Calculated properties

When the Si_Hf defect near the orthorhombic Hf0.5Zr0.5O2(100)/amorphous SiO2 interface (interface 1, depth 0.1 Å into a-SiO2, 6 oxygen neighbors) is calculated with r²SCAN (remark: one site in one model; one charge is only metastable; includes a wider rearrangement of the stack; not converged with the cell's size; the same calculation in HSE06 missed its lab check), the trap level E_t(0/-1) referenced to E_V of orthorhombic Hf0.5Zr0.5O2 is 4.73 eV.

We ran HISS on an O vacancy with added N near the interface of orthorhombic Hf0.5Zr0.5O2(100) on amorphous Al2O3 (0.7 Å into the amorphous Al2O3 from interface 1) (remark: one site in one model; the passivant doesn't stay bonded at the defect; the same calculation in HSE06 missed its lab check) and found that its trap level E_t(+5/+4) referenced to E_V of orthorhombic Hf0.5Zr0.5O2 is 1.85 eV and its trap level E_t(+5/+3) referenced to E_V of orthorhombic Hf0.5Zr0.5O2 is 1.97 eV.